Computed values

V2Mo3O14 (C2, #5)
functional: r2SCAN+rVV10
magnetic moment: 0.0 Bohr magnetons per atom

Li3LaSb2 (P-3m1, #164)
functional: r²SCAN
magnetic moment: 0.0 Bohr magnetons per atom

BiScTe (P4/nmm, #129)
functional: r2SCAN+rVV10
magnetic moment: 0.0 Bohr magnetons per atom

NiAs-type NiTe (P6_3/mmc, #194)
functional: r²SCAN
remark: the magnetic order is undecided
magnetic moment: 0.0 Bohr magnetons per atom

PdSi4O9N2 (P-1)
functional: r2SCAN+rVV10
magnetic moment: 0.0 Bohr magnetons per atom

CsRbLuGaO4 (Pca2_1, #29)
functional: r2SCANh
magnetic moment: 0.0 Bohr magnetons per atom

SiSe4 (I-42d, #122)
functional: r2SCAN+rVV10
magnetic moment: 0.0 Bohr magnetons per atom

Zr3B3N (P-3m1, #164)
functional: r²SCAN
remark: the magnetic order is undecided
magnetic moment: 0.1 Bohr magnetons per atom

YAl3O6 (Cmcm, #63)
functional: r²SCAN
magnetic moment: 0.0 Bohr magnetons per atom

MgZnAsI (P-3m1, #164)
functional: r²SCAN
magnetic moment: 0.0 Bohr magnetons per atom

Ga2GeTe (I-42d, #122)
functional: HSE06+D3
magnetic moment: 0.0 Bohr magnetons per atom

TlCu3In6GeTe13 (R3, #146)
functional: r2SCAN+rVV10
magnetic moment: 0.0 Bohr magnetons per atom

CaSc4O6 (C2/m, #12)
functional: r²SCAN
magnetic moment: 0.0 Bohr magnetons per atom

CaWON2 (P3_2, #145)
functional: rev-vdW-DF2
magnetic moment: 0.0 Bohr magnetons per atom

MnFeAs2 (C2/m, #12)
functional: r²SCAN
magnetic moment: 1.5 Bohr magnetons per atom

Cd2InAsS2 (Pmn2_1, #31)
functional: HSE
magnetic moment: 0.0 Bohr magnetons per atom

CdSc2O4 (Fd-3m, #227)
functional: r2SCANh
magnetic moment: 0.0 Bohr magnetons per atom

Mo3Re2Tc3 (R32, #155)
functional: r²SCAN
magnetic moment: 0.0 Bohr magnetons per atom

rhombohedral BS
functional: rev-vdW-DF2
magnetic moment: 0.0 Bohr magnetons per atom

Rb2NaIn3Te6 (Fmmm, #69)
functional: r2SCAN+rVV10
magnetic moment: 0.0 Bohr magnetons per atom

AgCu2Sc3S6 (P31m)
functional: r²SCAN
magnetic moment: 0.0 Bohr magnetons per atom

TlSn2TeSe2 (Imm2, #44)
functional: r²SCAN
magnetic moment: 0.0 Bohr magnetons per atom

BaSrV2O6 (Cmc2_1, #36)
functional: r2SCAN+U
magnetic moment: 0.2 Bohr magnetons per atom

BiCdO3 (R3, #146)
functional: r2SCANh
magnetic moment: 0.0 Bohr magnetons per atom

α-TeO2 (P4_12_12, #92)
functional: r²SCAN
magnetic moment: 0.0 Bohr magnetons per atom

Co3Te8 (R-3)
functional: r2SCAN+rVV10
magnetic moment: 0.1 Bohr magnetons per atom

ilmenite-type LiTaO3 (R-3)
functional: r²SCAN
magnetic moment: 0.0 Bohr magnetons per atom

TlAlSe2 (I4/mcm, #140)
functional: r2SCAN+rVV10
magnetic moment: 0.0 Bohr magnetons per atom

InGa3BiSb3 (R3m)
functional: r²SCAN
magnetic moment: 0.0 Bohr magnetons per atom

Mg3MoO2N2 (P6_3/mmc, #194)
functional: r²SCAN
magnetic moment: 0.0 Bohr magnetons per atom

NbGaSi (I4_1/amd, #141)
functional: r²SCAN
magnetic moment: 0.0 Bohr magnetons per atom

TaSiAs (P4/nmm, #129)
functional: r2SCAN+rVV10
magnetic moment: 0.0 Bohr magnetons per atom